First-principles data

At the DFT-HSE06 level, MgZnTeSe [R3m] shows a volume of 27.8 Å3/atom.